Calculated properties

With r2SCAN meta-GGA, we obtain for ordered NiIn₀.₂Al₀.₈ (P4/mmm) a net magnetic moment μ of 0.00 μB per atom. Calculations on La₂Pd₂In (P4/mbm) with r2SCAN meta-GGA yield a net magnetic moment μ of 0.00 μB per atom. Calculations on NaTmTe₂ (R3̄m) with r2SCAN+rVV10 (remark: 4f moments left out) yield a net magnetic moment μ of 0.00 μB per atom. With r2SCANh, we obtain for Mg₈Hg₇CdZn₁₆S₃₂ (P4̄2m) a net magnetic moment μ of 0.00 μB per atom. Calculations on Mg3Rh2Hg (P-3m1) with r2SCAN meta-GGA yield a net magnetic moment μ of 0.00 μB per atom. With HSE06+D3, we obtain for Mg₂Ga₂S₅ (P3̄m1) a net magnetic moment μ of 0.00 μB per atom. Calculations on YNiB4 (I4/mmm) with r2SCAN+rVV10 yield a net magnetic moment μ of 0.00 μB per atom. Calculations on Co₇Si₁₆Sb (Fm3̄m) with r2SCAN meta-GGA yield a net magnetic moment μ of 0.00 μB per atom. With r2SCAN+rVV10, we obtain for CuAu-ordered In₀.₅Ga₀.₅P (P4̄m2) a net magnetic moment μ of 0.00 μB per atom. Calculations on ZnHfN2 (P3m1) with HSE06 hybrid DFT yield a net magnetic moment μ of 0.00 μB per atom. Calculations on chalcopyrite CuGaSe₂ with HSE06+D3 yield a net magnetic moment μ of 0.00 μB per atom. Calculations on Hf₆C₂N₃ (P3̄1m) with DFT (PBEsol) yield a net magnetic moment μ of 0.00 μB per atom. With r2SCAN meta-GGA, we obtain for CuMg₃O₄ (I4/mmm) (remark: the magnetic order is undecided) a net magnetic moment μ of 0.12 μB per atom. With r2SCAN meta-GGA, we obtain for Mn₂As (P4/nmm) (remark: the magnetic order is undecided) a net magnetic moment μ of 0.00 μB per atom. Calculations on ThPd₅Al₂ (I4/mmm) with r2SCAN meta-GGA yield a net magnetic moment μ of 0.00 μB per atom. With r2SCAN+U, we obtain for La₈Cu₇CoO₂₄ (Pm3̄m) a net magnetic moment μ of 0.00 μB per atom. Calculations on C₃O₆N₈ (P2₁2₁2) with r2SCAN+rVV10 yield a net magnetic moment μ of 0.00 μB per atom. With r2SCAN+U+rVV10, we obtain for Cs₃MnCl₆ (I4/mmm) a net magnetic moment μ of 0.00 μB per atom. With r2SCAN+rVV10, we obtain for Ba₆ZrO₈ (Fm3̄m) a net magnetic moment μ of 0.00 μB per atom. Calculations on Sc₇Ag₂Te₂ (Imm2) with r2SCAN+rVV10 yield a net magnetic moment μ of 0.22 μB per atom. Calculations on CaHg₁₆Be₁₅Te₃₂ (I4̄) with HSEsol yield a net magnetic moment μ of 0.00 μB per atom. Calculations on Zr7Ir2Te2 (Imm2) with r2SCAN meta-GGA yield a net magnetic moment μ of 0.00 μB per atom. Calculations on V5Ga2C3 (R-3m) with r2SCAN meta-GGA yield a net magnetic moment μ of 0.00 μB per atom. Calculations on YHf₃N₄ (Cmmm) with r2SCAN meta-GGA yield a net magnetic moment μ of 0.00 μB per atom.